Simulation summary

[diffusion Monte Carlo on cohesion (with LDA's fixed nodes, against r²SCAN)] S2Sc2Te (space group Immm): diffusion Monte Carlo correction to the cohesive energy = -0.06 eV per atom